Calculated properties

Compound	Symmetry	Case	Method	Result
ordered Rb0.4Na0.6Br	C2/m	under uniaxial strain of -0.5% in the [001] direction	r²SCAN	longest Na–neighbour distance in the first coordination sphere 3.058 angstrom; avg. transverse strain ε_T 0.147 %
ferruccite (sodium tetrafluoroborate)	Cmcm	under uniaxial strain of -1.2% in the [001] direction	GGA-PBEsol	longest Na–neighbour distance in the first coordination sphere 2.576 angstrom; avg. transverse strain ε_T 0.198 %
Na2AgTl3S6 (sodium silver thallium sulfide)	C2/m	+1.5% (001) biaxial strain	HSE	longest Na–neighbour distance in the first coordination sphere 2.969 angstrom; lattice strain perpendicular to the (001) planes -1.067 %
NaTaI6 (sodium tantalum iodide)	C2/m	+1% (010) biaxial strain	HSE06+D3	longest Na–neighbour distance in the first coordination sphere 3.437 angstrom; lattice strain perpendicular to the (010) planes -0.562 %